Calculated properties

orthorhombic GeSc2Se2Te2 [#44]
functional: PET-OMAD-S (machine-learned potential)
ΔHf: -0.99 eV/atom

InGa2Sb3Te9, sheet
functional: DFT-PBEsol
ΔHf: -0.12 eV/atom

trigonal InAlPSb [#156]
functional: PBE+D3
ΔHf: -0.16 eV/atom

trigonal WRe3S4Te4 [#156]
functional: rVV10
ΔHf: -0.11 eV/atom

Ti3C2Si MAX phase
functional: DFT (LDA)
remark: doubtful: it includes the strain energy of another functional's geometry
ΔHf: -0.93 eV/atom

Cd3In2SiO8 [Cm]
functional: DFT-r2SCAN
remark: doubtful: it includes the strain energy of another functional's geometry
ΔHf: -1.75 eV/atom

orthorhombic Si4GeSn3 [#35]
functional: vdW-DF-C09
remark: doubtful: it includes the strain energy of another functional's geometry
ΔHf: 0.13 eV/atom

tetragonal Ho2VPO8 [#119]
functional: PBE+U
ΔHf: -3.36 eV/atom